Simulation summary

hydroxylated monoclinic ZrO2 (-111) facet with 4.5 μ-OH groups per nm², surface Zr atom (bonded to 6 O, and to N of the adsorbate; 1.1 Å below the adsorbate-free surface's top heavy atom) beside intact adsorbed Zr(NMe2)4, coverage 0.75 per nm² | r2SCAN+rVV10 (remark: a bond of the surface opens) | shortest bond length Zr-O: 2.11 Å | longest bond length Zr-O: 2.29 Å | bond length Zr-N (to the adsorbate): 2.44 Å